DFT results

1. Ti-adsorbed CuAl2(110) (θ phase, Al-terminated, one adatom per supercell), cut with its top layer 1.35 Å above the next (Al) layer, termination variant 1, 163 Å² surface cell: r2SCAN + Boltzmann transport (remark: this method missed its lab check on pure metals) surface diffuseness 1 − p (0 = fully specular) 0.578, current-direction-averaged slope of film resistivity versus inverse thickness per surface, thick-film limit 7.58 μΩ cm nm, (ρ − ρ_bulk)·d per surface of a thick film, current parallel to [001] 6.60 μΩ cm nm, (ρ − ρ_bulk)·d per surface of a thick film, current parallel to [1-10] 8.56 μΩ cm nm, diffuse scattering cross-section per defect, σ_diff 31.3 Å², increase in ρt over the clean surface, normalized to 1 defect per nm² 4.10 μΩ cm nm
2. vitreous Si2N2O, reaction Si-O + H2 → Si-H + H-O of one molecule with one Si-O bond, at one 1.65 Å bond picked as typical, with the attacked Si bonded to 1 O and 3 N, and the leaving O to 2 Si at an angle of 115° to the bond: rev-vdW-DF2 on r2SCAN+rVV10 geometries (remark: the same calculation in r2SCAN+rVV10 missed its lab check on reaction energies; a learned potential made the glass; other bonds change too) overall reaction energy from the free gas molecule and guest-free glass to the product (negative if downhill) 2.12 eV
3. interstitial O in a W(110)/m-HfO2(010)/W(110) stack, 1.7 Å from the electrode's outer plane at interface 1, 9.4×10¹³ per cm²: HSE06 hybrid DFT (remark: one site in one model; only its sign was checked against measurements) ΔSBH for electrons (positive = increase in effective work function) 0.07 eV
4. a-In-Zn-O (cation ratio In:Zn = 2:1), In atom (bonded to 5 O at 2.08 to 2.26 Å), defect-free, quenched sample 2: HSE06 on r2SCAN geometries (remark: such values missed their lab check, which had only other elements; a learned potential made the glass) ¹¹⁵In nuclear quadrupole coupling constant (C_Q) 136 MHz
5. gas-phase dissociative electron attachment e⁻ + SnMe3Br → SnMe2Br⁻ + CH3: CCSD(T)//ωB97X-D3(BJ) (remark: not checked against measurements) thermochemical onset at 0 K 0.52 eV
6. α-Al2O3 (R-3c), Cr on Al's site, neutral, 3 unpaired electrons: r2SCAN meta-GGA on-site force constant of Cr along the softest direction 27.9 eV/Å², intermediate principal on-site spring constant k_mid of chromium 30.2 eV/Å², maximum principal value of the onsite force-constant tensor Φii of the chromium atom 30.2 eV/Å²
7. SiF2N(CH3)2 adsorbed on Mo/Si-terminated tetragonal MoSi2(110): r2SCAN+rVV10//rev-vdW-DF2 (remark: the same calculation in rev-vdW-DF2 missed its lab check) ΔEf (references: CH4(g), NH3(g), SiH4(g), HF(g), H2(g)) -2.75 eV
8. bare Co(0001), reaction BuPO3H2 → C4H10O3P* + H* (by C-H scission; BuPO3H2 = butylphosphonic acid), 1.47 nm² cell: r2SCAN+rVV10 (remark: not checked against measurements) energy change of reaction from isolated reactants to adsorbed products -1.42 eV
9. Al2O3 film on the Al0.25Ga0.75N(0001) substrate, O vacancy (charge +2; 0.8 Å into the amorphous Al2O3 from the interface at the Ga face (0001) of Al0.25Ga0.75N; nearest its centre are Al at 2.1 Å, O at 2.2 Å and Al at 2.2 Å) in a stack: PBEsol on HSE06 geometries (remark: atoms' shifts narrowly missed their lab check; one small model of the interface; the glass has partly ordered) initial-state shift in the 1s binding energy of one nitrogen atom caused by the defect centered 3.2 Å away 0.86 eV, initial-state shift in the 2p binding energy of one aluminum atom caused by the defect centered 3.2 Å away 0.77 eV, initial-state shift in the 1s binding energy of one nitrogen atom caused by the defect centered 3.3 Å away 0.82 eV, initial-state shift in the 2p binding energy of one aluminum atom caused by the defect centered 3.3 Å away 0.83 eV, initial-state shift in the 2p binding energy of one gallium atom caused by the defect centered 3.3 Å away 0.75 eV
10. the reaction SiH4* + Cl* → SiH3* + HCl* on Si-terminated CoSi2(111): harmonic transition-state theory on RPBE//rev-vdW-DF2 (remark: only an estimate, as no saddle converged) log₁₀(k_−1/s⁻¹), reverse step, per site with θ = 1 for each reacting adsorbate, T = 300 °C 8.0
11. aluminum nitride (AlN) (P6_3mc, #186), cleavage fracture on (11-20) planes, wurtzite structure, cut between atomic planes 1.55 Å apart, with Al and N outermost on both sides: r2SCAN meta-GGA (remark: on a k-mesh that may miss the band edges) calculated bandgap at a rigid opening displacement of 0.15 Å 4.82 eV, calculated bandgap at a rigid opening displacement of 0.3 Å 4.68 eV, calculated bandgap at a rigid opening displacement of 0.45 Å 4.50 eV, calculated bandgap at a rigid opening displacement of 0.51 Å 4.42 eV, calculated bandgap at a rigid opening displacement of 0.6 Å 4.29 eV, calculated bandgap at a rigid opening displacement of 0.8 Å 3.98 eV
12. amorphous Ta2O5 surface with an OH density of 4.7 nm⁻², reaction Mo(CO)6 → Mo(CO)5* + CO, 1.27 nm² cell, gas at 10 Pa: transition-state theory on HSE06-D3(BJ)//r2SCAN+rVV10 (remark: r2SCAN+rVV10 missed its lab check on sticking probabilities; one patch of a glass that a learned potential made; the slab has a lower form) log₁₀ of the net reaction rate per surface site (s⁻¹) at 150 °C, side reactions ignored -4.6, log₁₀ of the net reaction rate per surface site (s⁻¹) at 250 °C, side reactions ignored -3.8, log₁₀ of the net reaction rate per surface site (s⁻¹) at 350 °C, side reactions ignored -3.2, log₁₀ of the net reaction rate per surface site (s⁻¹) at 450 °C, side reactions ignored -2.8
13. bare (110) surface of rutile SnO2, reaction Sn* + Hacnac(g) → Sn(acnac)* + H* (on O) (acnac = 4-iminopent-2-en-2-olate) at a top Sn atom (originally bonded to 5 O), 1.29 nm² cell: RPBE//r2SCAN+rVV10 (remark: not checked against measurements; sensitive to the slab's thickness) ΔE_rxn for the ligand-uptake step -0.99 eV
14. Ti(N(CH3)2)4 adsorbed on Si-terminated C54-TiSi2(111) precovered with 17.6 Ti per nm², 1.82 nm² cell: rev-vdW-DF2 (remark: this method missed its lab check on clean surfaces; the program warned about an electronic state) adsorption energy (negative values indicate binding) -3.29 eV
15. clean Mo(110), (tert-butylimido)tris(dimethylamido)tantalum adsorbed, 1.12 nm² cell, gas at 10 Pa: transition-state theory on optB88-vdW//r2SCAN+rVV10 (remark: not checked against measurements) common logarithm of the fraction of sites occupied by the intact molecule at equilibrium at 250 °C, disregarding reactions 0.0
16. cubic zinc-blende Al0.67Sc0.33N with Ti substituted on 12.5% of the cation sites and 4.17% of the cation sites left vacant for charge compensation, stress-free, one quasi-random Al24Sc16Ti6N48 cell: DFT-LDA (remark: not checked against measurements) unit-cell edge length a 4.535 Å
17. Lu2Ni2In (P4/mbm), r2SCAN structure: HSE06 + Boltzmann transport with a constant mean free path (remark: the same calculation in r2SCAN missed its lab check) effective carrier density derived from the magnitude of the averaged Hall coefficient at 295 K 11.1 ×10²² cm⁻³, Hall mobility at 295 K divided by the mean free path in nm 0.282 cm² V⁻¹ s⁻¹
18. (101) face of alpha-cristobalite SiO2 with 2.4 O-bound trimethylsilyl groups and 2.4 OH groups per square nanometre, F atom (bonded to C of the surface) of reacted ClF3 (split into CH3Cl (with CH3 from the slab, with no bond to the surface), CH3F (with CH3 from the slab, with no bond to the surface) and 2 × F (on Si)), coverage 0.61 per nm²: r2SCAN+rVV10 (remark: one of several forms of this termination; other products may be lower) length of the F-C bond to the substrate 1.40 Å, vertical distance above the highest heavy atom of the adsorbate-free surface 1.9 Å
19. Ca2Au2Pb (P4/mbm, #127), r2SCAN structure: GGA-PBEsol ballistic-limit conductance per cross-sectional area, current crossing the (001) plane 0.488 ×10¹⁵ S/m², ballistic-limit conductance per cross-sectional area, current crossing the (100) plane 0.384 ×10¹⁵ S/m², ballistic-limit conductance per cross-sectional area, current crossing the (110) plane 0.382 ×10¹⁵ S/m², ballistic-limit conductance per cross-sectional area, current crossing the (101) plane 0.521 ×10¹⁵ S/m², ballistic-limit conductance per cross-sectional area, current crossing the (111) plane 0.526 ×10¹⁵ S/m²
20. aqueous CO3²⁻, singlet; ligand, in any protonation state: carbonate: ωB97M-V/SMD//B3LYP-D4 with no outer waters highest occupied orbital eigenvalue εH -8.103 eV, energy of the lowest unoccupied molecular orbital (which may be diffuse) 1.216 eV, ΔG_solv (implicit solvent) -1076.3 kJ mol⁻¹, electric dipole moment μ (centre-of-mass origin) 0.00 D
21. LaPtSi2 (Cmcm, #63), r2SCAN structure, axes c < a < b: HSE06 hybrid DFT ⟨vF⟩ 8.34 ×10⁵ m/s
22. H atom loss from gas-phase BH2(CO)⁻ to give BH(CO)⁻: ωB97M-V//ωB97X-D3(BJ) (remark: not checked against measurements) E_diss at 0 K 3.88 eV
23. the gas-phase reaction BH2(NEtMe) → BH + HNEtMe: transition-state theory on ωB97M-V//PBE0-D3(BJ) (remark: not checked against measurements; the saddle lies below the separated products; the program warned about an electronic state) log10 k_uni (s⁻¹) in the high-pressure limit at 200 °C -38.1, log10 k_uni (s⁻¹) in the high-pressure limit at 300 °C -28.3, log10 k_uni (s⁻¹) in the high-pressure limit at 400 °C -21.5
24. amorphous-phase InGaZnO4, O atom (bonded to 1 Ga and 3 Zn; 2.91 Å from the defect) at interstitial H (charge -1; as a hydroxyl; nearest metals Zn at 2.2 Å, Ga at 2.2 Å, Ga at 2.6 Å, Zn at 2.8 Å and In at 3.1 Å): HSE06 on r2SCAN geometries (remark: such values missed their lab check; a learned potential made the glass; metals trap two of the electrons, and in HSE06 such forms are almost never as stable as charge +1; includes a lasting rearrangement of the glass) C_Q (e²qQ/h) of ¹⁷O -2.04 MHz
25. TiAl (P4/mmm), H migration by the interstitial mechanism, at the highest saddle for diffusion within the (001) plane, H next to 1 Al and 2 Ti: r2SCAN meta-GGA (remark: run without spin, though r2SCAN would give the crystal moments; rough, from a coarse k-mesh) Ω_rel 3.7 Å3
26. gallium phosphide (GaP), Mg_Ga, charge -1, no free-carrier scattering, 1e20 defects/cm³: HSE06 (partly with r2SCAN force constants) + T-matrix and Boltzmann transport (remark: the same calculation in r2SCAN missed its lab check on dopants that give free carriers) phonon thermal conductivity at 300 K with the defect's mass mismatch but unchanged force constants 82.4 W m-1 K-1
27. free pair of neutral calcium and tin atoms, lowest electronic state found, positive if the Sn end is positive: scalar-relativistic r2SCAN electric dipole moment at an internuclear distance of 1.2 Å -7.44 D, electric dipole moment at an internuclear distance of 1.3 Å -7.50 D, electric dipole moment at an internuclear distance of 1.4 Å -7.48 D, electric dipole moment at an internuclear distance of 1.5 Å -7.46 D, electric dipole moment at an internuclear distance of 1.6 Å -7.48 D, electric dipole moment at an internuclear distance of 1.8 Å -7.63 D
28. gas-phase reaction TiCl3(NHEt) → TiHCl3 + HN=CHMe: ωB97M-V//PBE0-D3(BJ) (remark: not checked against measurements) ΔrH(298 K) 211.2 kJ mol⁻¹, ΔG_rxn at 298 K and 1 bar 164 kJ mol⁻¹, ΔG_rxn at 500 K and 1 bar 129 kJ mol⁻¹, ΔG_rxn at 700 K and 1 bar 95 kJ mol⁻¹
29. lanthanum monoiodide (LaI) (P6_3/mmc, #194), r2SCAN structure: LAK (remark: the structure isn't fully relaxed; without dispersion, so weakly bound layers or chains may lie too far apart) ⟨vF⟩ 4.94 ×10⁵ m/s
30. gaseous Sn(SiCl3)Cl3, name: trichloro(trichlorosilyl)tin: ωB97X-D3(BJ) Hirshfeld atomic charge of Sn 0.42 e, Hirshfeld charge on the trichlorosilyl ligand 0.09 e, Hirshfeld atomic charge of each terminal Cl bound to the Sn centre -0.17 e
31. O-deficient, Gd-doped monoclinic HfO2 (P21/c), 6.25% of cation sites holding Gd and 1.56% of O sites empty for charge neutrality, clamped to the polar phase's (001) plane at +3% biaxial strain, in its own lowest orientation, one quasi-random Hf30Gd2O63 cell: HSE06 on r2SCAN+rVV10 geometries (remark: not checked against measurements; 4f levels left out) calculated Eg (counting any defect levels) 5.5 eV
32. hydrogenated amorphous carbon (a-C:H) with 36% H (modelled as C96H54), one NH3 molecule, at one cell's bottleneck, in a ring of 17 C atoms, centred 1.54 Å from the nearest atom of the undisturbed glass, closest contact H to H 1.67 Å, at the transition state: r2SCAN+rVV10 (remark: the glass is a bond-switching model; for the intact gas, which may also react with the glass) rigid-host harmonic ω_max of the guest 3620 cm⁻¹, 2nd highest guest harmonic frequency in the frozen-host approximation 3510 cm⁻¹, 3rd highest harmonic normal-mode frequency of the gas species with the glass network fixed 3420 cm⁻¹, ω_harm of the guest (4th highest mode, fixed host) 1660 cm⁻¹, ω_harm of the guest (5th highest mode, fixed host) 1630 cm⁻¹, ω_harm of the guest (6th highest mode, fixed host) 1180 cm⁻¹